scalar-relativistic r2SCAN gives a two-atom system of uncharged H and Hg in free space (lowest-lying state found, rV(r)/(Z_1Z_2) in atomic units) (remark: not checked against measurements) a Coulomb screening function at an internuclear distance of 1.3 Å of 0.00127, a Coulomb screening function at an internuclear distance of 1.4 Å of 0.000256, a Coulomb screening function at an internuclear distance of 1.5 Å of -0.000394 and a Coulomb screening function at an internuclear distance of 1.6 Å of -0.000778. binary-encounter-Bethe (BEB) theory on Hartree-Fock orbitals with an ωB97M-V threshold gives gaseous Mg(EtCp)2 (name: bis(ethylcyclopentadienyl)magnesium) (remark: not checked against measurements) an electron-impact total ionization cross section (TICS) at 8 eV of 0.0408 Å², an electron-impact total ionization cross section (TICS) at 10 eV of 1.43 Å², an electron-impact total ionization cross section (TICS) at 12 eV of 3.12 Å², an electron-impact total ionization cross section (TICS) at 15 eV of 6.08 Å², an electron-impact total ionization cross section (TICS) at 20 eV of 13.2 Å² and an electron-impact total ionization cross section (TICS) at 30 eV of 23.8 Å². detailed balance with unit sticking on optB88-vdW//rev-vdW-DF2 gives AlHF<sub>2</sub>* on Mo(110) (remark: the same calculation in rev-vdW-DF2 missed its lab check on binding energies; a bond is so stretched that an adsorbate may be little more than its pieces) a common logarithm of the desorption rate coefficient k<sub>des</sub> in s⁻¹ at 200 °C of -8.4, a common logarithm of the desorption rate coefficient k<sub>des</sub> in s⁻¹ at 300 °C of -4.1 and a common logarithm of the desorption rate coefficient k<sub>des</sub> in s⁻¹ at 400 °C of -1.1. rev-vdW-DF2 predicts that the reaction CCC* → C2* + C* on Si-terminated TiSi(210) (axes b < c < a) (remark: not checked against measurements; the surface itself rearranges) has a ΔE<sub>rxn</sub> (species adsorbed separately) of 0.77 eV. RPBE ΔSCF on r2SCAN+rVV10 geometries gives a C atom (in C3H8N; bonded to 3 H and C) of the adsorbed product of the step Hf(NEtMe)4 → Hf(NEtMe)3* + NEtMe* on pristine TiN (100) facet (θ = 0.86 nm⁻²) (remark: its lab check passed, but had no case like this; the product may have lower forms; the hole is probably overscreened in this small cell) a C 1s BE (vs. E<sub>F</sub>, one-point calibration to experiment) of 285.77 eV. PBEsol ΔSCF on r2SCAN+rVV10 geometries predicts that an Al atom (bonded to 2 Cl and C, and to 3 Ir of the surface) of intact adsorbed AlMeCl2 on bare (111)-oriented iridium surface (θ = 0.98 nm⁻²) (remark: its lab check passed, but had no case like this; its calibration, in a metal, may not carry over) has an Al 2p3/2 BE (vs. E<sub>F</sub>, one-point calibration to experiment) of 73.41 eV. B2GP-PLYP-D3(BJ)//ωB97X-D3(BJ) gives gas-phase negative ion formation via e⁻ + TaOF<sub>2</sub> → TaOF + F⁻ (remark: not checked against measurements) a thermodynamic threshold energy at 0 K of 3.38 eV. rev-vdW-DF2 on r2SCAN+rVV10 geometries predicts that Co on free-standing pristine 1L 1H-WSe<sub>2</sub> under +2% biaxial strain (tensile) (remark: not checked against measurements) has an energy barrier for passing through the monolayer from its lowest-energy site of 0.89 eV.